Simulation summary

Task: estimate the r2SCAN on HSE06 geometries result for the vacancy-Ca pair (Va_O–Ca_Al) in α-Al₂O₃ (charge 0, spin 1/2, about C1 symmetry, nucleus: Ca with 5 O at 2.09 to 2.44 Å, part of the defect, 3.03 Å from the atom with the most spin).
Answer: quadrupole coupling eQVzz/h of ⁴³Ca -4.65 MHz and net spin on the atom (in its Voronoi cell) 0.185 electrons

Task: estimate the PBEsol on HSE06 geometries result for Ca on Ga's site next to Li on Ga's site in wurtzite GaN (P63mc) (charge -2, spin 1/2, about Cs symmetry, nucleus: Ca with 5 N at 2.19 to 2.93 Å, part of the defect, 2.19 Å from the atom with the most spin).
Answer: quadrupole coupling eQVzz/h of ⁴³Ca 1.69 MHz and net spin on the atom (in its Voronoi cell) 0.038 electrons